We ran DFT-r2SCAN on cubic ZrN [No. 225] (in uniaxial strain normal to (110), lateral lattice held) (remark: past the first instability in r2SCAN) and found that its length of the most stretched Zr–N bond at 18% tensile strain is 2.508 Å, its length of the most stretched Zr–N bond at 21% tensile strain is 2.545 Å, its length of the most stretched Zr–N bond at 24% tensile strain is 2.583 Å, its length of the most stretched Zr–N bond at 27% tensile strain is 2.621 Å, its length of the most stretched Zr–N bond at 30% tensile strain is 2.659 Å and its length of the most stretched Zr–N bond at 33% tensile strain is 2.698 Å.